Calculated properties

[a fit to the RPA's screening (on r2SCAN's bands)] tetragonal PaYO4 (space group I4_1/amd, no. 141): screening parameter = 1.46 Å⁻¹
[r2SCAN] hexagonal AlBe3N3 (space group P6_3/mmc, no. 194): G-modulus = 201 GPa, Young modulus = 471 GPa
[derived from HSE06, and from the study of doping limits (r2SCAN+rVV10, against HSE06's band edges)] tetragonal ordered Mg0.2Hg0.8Te (space group I-4m2, no. 119): separation of the n-type and p-type Fermi-level pinning energies = 1.03 eV
[r2SCAN+rVV10] trigonal ordered MoSe0.5S1.5(10-15) slab (space group P3m1, no. 156) (remark: may be polar): surface energy per unit area = 1.19 J/m^2
[r2SCAN] rhombohedral RhZnTlSe3 (space group R3m, no. 160): ρ = 7.33 g/cm^3, energy relative to competing phases = 19 meV atom⁻¹, atomisation energy per atom = 3.36 eV atom⁻¹
[r2SCAN+rVV10] ZnGaGeAs3 (space group C2221): net spin moment = 0.00 μB/atom
[r2SCAN] rhombohedral Mg13TlTe7Se7(02-21) slab (space group R3, no. 146) (remark: may be polar): surface energy per unit area = 0.48 J/m^2
[r2SCAN] tetragonal Ni2CoSe (space group P4/nmm, no. 129), elements: metals: lowest antisite pair formation energy = 0.21 eV
[optB86b-vdW] Hf3Te2 (space group I4/mmm): barrier height for layer gliding = 8.30 meV/Å², sliding barrier ΔE_slide (larger value if there are two inequivalent gaps) = 8.30 meV/Å²
[r2SCAN+rVV10] orthorhombic NbLi2O3 (space group Immm, no. 71): ρ = 4.73 g/cm^3, energy relative to competing phases = 81 meV atom⁻¹, atomisation energy per atom = 5.67 eV atom⁻¹, density of states at the Fermi level = 0.22 per eV per atom
[r2SCAN] monoclinic Al6ZnOs4Si (space group P2_1, no. 4): B_0 = 210 GPa
[r2SCAN] LiGaSiO4 (space group Imma), (110) surface: surface energy per unit area = 1.02 J/m^2
[PBE0] monoclinic Sr3Li4Si2N6 (space group C2/m, no. 12): computed lowest direct bandgap = 3.95 eV, computed electronic band gap E_g with SOC included = 3.93 eV, ρ = 3.94 g/cm^3, energy relative to competing phases = -15 meV atom⁻¹
[rev-vdW-DF2] rhombohedral PtTe (space group R-3m, no. 166): ΔH_f = -0.32 eV atom⁻¹
[r2SCAN] YCu16Zn7AlSi7Te32 (space group Cm), (021) surface (remark: may be polar): surface energy per unit area = 0.43 J/m^2
[r2SCAN+rVV10] hexagonal MoIn4Ni8Te8 (space group P6_3/mmc, no. 194): ρ = 8.04 g/cm^3, energy relative to competing phases = 35 meV atom⁻¹, atomisation energy per atom = 3.84 eV atom⁻¹, density of states at the Fermi level = 0.59 per eV per atom